{"formula": "Sr5Nb16O32", "sg": "#5", "xc": "r2SCAN", "formation energy [eV per atom]": -2.75}
{"formula": "La4GeS2", "sg": "#63", "xc": "r2SCAN", "remark": "the magnetic order is undecided", "largest atomic moment [μB]": 0.08, "magnetisation [T]": 0.05, "size of the spin polarisation at Fermi level [%]": 3}
{"formula": "Bi4FeGa3O12", "sg": "#161", "xc": "r²SCAN+U", "remark": "the magnetic order is undecided", "magnetic moment [μB per atom]": 0.00}
{"formula": "Ru2GaP(100) slab", "sg": "#4", "xc": "r²SCAN+rVV10", "surface energy [J/m²]": 2.10}
{"formula": "Li3Zr2Ir4Te12", "sg": "#10", "xc": "r²SCAN+D4", "volume [Å³ per atom]": 24.7}
{"formula": "K4Ga2O3(O2)2", "sg": "#2", "xc": "r2SCAN", "density [g/cm³]": 3.29, "energy above competing phases [meV/atom]": 144, "cohesive energy [eV/atom]": 3.74}
{"formula": "La3Pt2", "sg": "#148", "xc": "r2SCAN", "volume [Å³ per atom]": 28.0}
{"formula": "Bi2ZnV2O9", "sg": "#36", "xc": "r²SCAN+rVV10", "bulk modulus [GPa]": 56}
{"formula": "Ba6Ru3O14", "sg": "P3", "xc": "r2SCAN", "shear modulus [GPa]": 17, "Young's modulus [GPa]": 45}
{"formula": "AgGa6Br6Cl5", "sg": "P1", "xc": "DD-RSH-CAM with spin-orbit coupling", "calculated band gap [eV]": 2.92}
{"formula": "Hf2TiC2", "sg": "C2/m", "xc": "r2SCAN", "bulk modulus [GPa]": 187}
{"formula": "TaNi4Bi(001) slab", "sg": "#129", "xc": "r2SCAN", "adsorption energy of whole H2O in r2SCAN [eV]": -0.14}
{"formula": "Ba2Sr2O(O2)3(001) slab", "sg": "#123", "xc": "r2SCAN", "remark": "the crystal distorts in a learned potential", "semilocal ionisation energy [eV]": 4.54, "semilocal electron affinity [eV]": 2.15}
{"formula": "Ti5Si3C(10-11) slab", "sg": "#193", "xc": "r2SCAN", "work function [eV]": 3.67}
{"formula": "MgAlSiN3", "sg": "#9", "xc": "r2SCAN", "shear modulus [GPa]": 120, "Young's modulus [GPa]": 299}
{"formula": "ordered Hg0.25Cd0.75O", "sg": "#121", "xc": "r²SCANh", "magnetic moment [μB per atom]": 0.00}
{"formula": "Ca2Sc2O5", "sg": "#62", "xc": "HSE06", "calculated least direct gap [eV]": 5.34}
{"formula": "Y5SiS4", "sg": "#87", "xc": "r2SCAN", "formation energy [eV per atom]": -2.05}
{"formula": "BaHg", "sg": "#221", "xc": "r2SCAN", "bulk modulus [GPa]": 27}
{"formula": "Pb15InTe16", "sg": "#229", "xc": "revTPSS", "volume [Å³ per atom]": 34.1}
{"formula": "RhAuSn2", "sg": "P-3m1", "case": "(10-10) surface, slab: large", "xc": "RPBE", "adsorption energy of CO by RPBE [eV]": -0.83}
{"formula": "Ca2ScRhO6", "sg": "#14", "xc": "r2SCAN", "magnetic moment [μB per atom]": 0.20}
{"formula": "Co18Pt6Cu3Si", "sg": "P-3m1", "case": "(0001) surface, slab: large", "xc": "r2SCAN", "adsorption energy of C by r2SCAN [eV]": 3.73, "adsorption energy of CH3 by r2SCAN [eV]": 0.74, "adsorption energy of C less that of CH3 by r2SCAN [eV]": 2.99}
{"formula": "Hf2ON2", "sg": "#1", "xc": "r2SCAN", "formation energy [eV per atom]": -2.47}